Formula	Space group	Case	Method	Remark	Initial-state Zr 3d binding-energy shift from the perfect crystal (one atom 3.0 Å from the defect's centre) [eV]	Initial-state Zr 3d binding-energy shift from the perfect crystal (one atom 3.3 Å from the defect's centre) [eV]	Initial-state Hf 4f binding-energy shift from the perfect crystal (one atom 3.8 Å from the defect's centre) [eV]	Initial-state Hf 4f binding-energy shift from the perfect crystal (one atom 4.7 Å from the defect's centre) [eV]
HfZrO4 (hafnium zirconium oxide)	Pc	tantalum on the hafnium site complexed with a zirconium vacancy, polar orthorhombic, layer-by-layer Hf/Zr ordering on (001), defect charge -3	r2SCAN	such values missed their lab check, which had only other elements	-0.61	-0.72	-0.49	-0.57